DFT results

compound, space group, case, method, specific surface energy [J m-2]
Li2Tl2GeTe4, Ibam, (011) face, r2SCAN meta-GGA, 0.2
BeSiAsP, Cc, (221) face, r2SCAN meta-GGA, 1.2
SrAg2Si2, I4/mmm, (112) face, r2SCAN meta-GGA, 0.9
MoCr3, Cmcm, "(310) face, spin-unpolarized", DFT-LDA, 3.8